Calculated properties

Crystal; Space group; Case; Theory; Remark; Result; lab value
TiTaWN3; Pm; at 4.5 GPa; optB88-vdW; -; volume per atom 10.2 Å³/atom; -
lanthanum lutetium oxide (LaLuO₃); P3m1; uniaxial strain ε = +0.75% along [11-20]; HSE06@PBE; doubtful: the k-points may have missed a band edge, or a crossing of bands; calculated energy gap 6.01 eV; unstrained LaLuO3 (perovskite, Pnma): optical gap = 5.6 eV
ClScTe; -; 2D form; r2SCAN+rVV10; -; VBM depth below vacuum 7.26 eV; -
strontium cerate (SrCeO₃); P3m1; (0001) biaxial strain, ε = +1.6%; GGA-PBE; -; perpendicular strain ε⊥ along the (0001) normal -1.699 %; -
Al₅Co; P2/m; -; PET-OMat-S (machine-learned potential); -; enthalpy of formation -0.12 eV/atom; -
L10 FeNi; -; sheared by +3.6% between the [110] and [001] axes; EAM (force field); -; "E_strained − E_unstrained 13.82 meV per atom; tangential stress 11.83 GPa"; -
PbCdSeTe; Amm2; -; PBE+D3; -; density of states within about 0.2 eV of the Fermi energy 0.117 states/eV per atom; -
FeGeIr₂Ni₄; P4/mmm; -; MACE-MPA-0 (machine-learned potential); -; volume per atom 12.4 Å³/atom; -
H; I4/mmm; +1.2% uniaxial strain along [001]; rev-vdW-DF2; -; "E_strained − E_unstrained -0.021 meV per atom; σ (uniaxial, tension positive) 0.018 GPa"; -
In2GaAlN4; P3m1; P3m1 order with 40% unlike pairs; HSE06@PBE; -; calculated energy gap 1.70 eV; -
gold(I) iodide (AuI); P4₂/ncm; -; GW (G₀W₀@PBE); -; calculated energy gap 2.09 eV; -
MoSi2-type Ni₂Ta; -; -; r2SCAN meta-GGA; without LO-TO splitting; top zone-centre optical mode 258 cm^-1; -